DFT results

When the (11-20) facet of trigonal SrPtWO6 (P312) (10.5-Å-thick slab) is calculated with HSE06, the mean nearest-neighbour distance is 1.913 angstrom, the film thickness measured between the outermost atomic centers is 10.25 angstrom and the shortest interatomic distance d_min is 1.737 angstrom. When the (100) facet of monoclinic MnPt2Cu6 (C2/m) (15.8-Å-thick slab) is calculated with PBEsol (remark: not the ground state), the mean nearest-neighbour distance is 2.524 angstrom, the film thickness measured between the outermost atomic centers is 14.97 angstrom and the shortest interatomic distance d_min is 2.494 angstrom. When a two-dimensional (2D) nanosheet of trigonal Ga2SeS (P-3m1) (1 ML) is calculated with r2SCAN+D3(BJ), the mean nearest-neighbour distance is 2.393 angstrom, the thickness between the outermost atoms is 4.669 angstrom and the unit-cell edge length a is 3.664 angstrom. When the (001) surface of HoAu2 (I4/mmm) (4.5 Å film) is calculated with PBEsol (remark: doubtful), the mean nearest-neighbour distance is 3.026 angstrom and the shortest interatomic distance d_min is 3.026 angstrom. We ran PBEsol on a (100) film of RbCuF3 (about 12 Å thick, with Cl for the outermost F) and found that its mean nearest-neighbour distance is 2.127 angstrom, its thickness between the outermost atoms is 12.48 angstrom and its distance from a substituted site to the nearest host atom in the film is 2.138 angstrom. We ran r2SCAN on the (010) surface of Hf3NbCN2 (Imm2) (4.5 Å film) and found that its mean nearest-neighbour distance is 2.203 angstrom, its film thickness measured between the outermost atomic centers is 2.642 angstrom and its shortest interatomic distance d_min is 2.142 angstrom. We ran r2SCAN on the (101) surface of Zr4ZnGa (P4/mcc) (6.1 Å film) and found that its mean nearest-neighbour distance is 2.759 angstrom, its film thickness measured between the outermost atomic centers is 4.522 angstrom and its shortest interatomic distance d_min is 2.611 angstrom. When a slab cut parallel to the (11-20) plane of Ba2MgAu6Al (~10 Å thick, indexed on the ordered crystal's axes, outermost Au replaced by Pt) is calculated with PBEsol, the mean nearest-neighbour distance is 2.630 angstrom, the thickness between the outermost atoms is 8.361 angstrom and the distance from a substituted site to the nearest host atom in the film is 2.514 angstrom. We ran r2SCAN on the (11-20) facet of trigonal Hf3VAl2C2 (P3m1) (4.7-Å-thick slab) and found that its mean nearest-neighbour distance is 2.251 angstrom, its film thickness measured between the outermost atomic centers is 3.248 angstrom and its shortest interatomic distance d_min is 1.950 angstrom. When the (110) facet of cubic ScHfIrPd (F-43m) (11.5-Å-thick slab) is calculated with r2SCAN, the mean nearest-neighbour distance is 2.729 angstrom, the film thickness measured between the outermost atomic centers is 9.519 angstrom and the shortest interatomic distance d_min is 2.607 angstrom. When a slab cut parallel to the (100) plane of SrCu2As2 (~11 Å thick, indexed on the ordered crystal's axes, outermost Cu replaced by Ni) is calculated with PBEsol, the mean nearest-neighbour distance is 2.540 angstrom, the thickness between the outermost atoms is 8.892 angstrom and the distance from a substituted site to the nearest host atom in the film is 2.295 angstrom. When the (110) facet of tetragonal MnFe2Ni (P4mm) (3.4-Å-thick slab) is calculated with PBEsol, the mean nearest-neighbour distance is 2.413 angstrom, the film thickness measured between the outermost atomic centers is 2.056 angstrom and the shortest interatomic distance d_min is 2.374 angstrom.